First-principles data

## RhCoNi4Al6 (space group Pmm2), neutral Ni vacancy (site 4 of 4), 24-atom cell
rMS-RPBEl results
density of electronic states g(E) within roughly 0.4 eV on either side of the Fermi level: 0.406 states/eV per atom
spin polarization P close to the Fermi level: 2.07 %
largest atomic spin magnetic moment: 0.901 μ_B

## (10$\bar{1}$0) RhRu$_2$ surface (space group #164), 9.3 Å thick film
hybrid DFT (HSE06) results
remark: doubtful: it includes the strain energy of another functional's geometry
surface energy: 3.03 J/m^2

## In$_3$Cu$_4$ScO$_8$ (space group #10), neutral Cu vacancy (site 2 of 2), 32-atom cell, μ$_i$ = μ$_i$(pure element)
DFT (r2SCAN) results
formation energy: 1.33 eV

## Au5Cu3 (space group P4/mmm), (110) surface, 6.0 Å film
DFT (r2SCAN) results
electron work function: 4.99 eV